Simulation summary

| Formula | Space group | System | Theory | Vacuum work function [eV] |
|---|---|---|---|---|
| AlBAs2 | R3m | (11-20) surface, 5.6 Å film | revPBE+D3(BJ) | 4.9 |